First-principles data

[harmonic transition-state theory on r²SCAN+rVV10//rev-vdW-DF2] CHCO* → CH* + CO* on Ru(10-15) (remark: the same calculation in rev-vdW-DF2 missed its lab check on barriers): log10(k1/s⁻¹), forward step, T = 200 °C = 6.6, log10(k1/s⁻¹), forward step, T = 300 °C = 7.8, log10(k1/s⁻¹), forward step, T = 400 °C = 8.7, base-10 logarithm of the per-site reverse rate constant in s⁻¹ at 300 °C and unit coverages = -0.3
[harmonic transition-state theory on r²SCAN+rVV10//rev-vdW-DF2] surface reaction CH2CCCCH_ads → CHCCCCH_ads + H_ads on single-crystal Mo(110) (remark: the same calculation in rev-vdW-DF2 missed its lab check on barriers): log10(k1/s⁻¹), forward step, T = 200 °C = 9.3, log10(k1/s⁻¹), forward step, T = 300 °C = 9.9, log10(k1/s⁻¹), forward step, T = 400 °C = 10.3, base-10 logarithm of the per-site reverse rate constant in s⁻¹ at 300 °C and unit coverages = 3.7